First-principles data

compound, symmetry, system, method, strain energy [meV/atom], mean in-plane normal stress in the tension-positive convention [GPa]
LaMnGa2, "P4/mmm, #123", "ε_biax = +2.4% in the (001) plane, all other strains zero", MACE-MPA-0 (machine-learned potential), 9.532, 2.962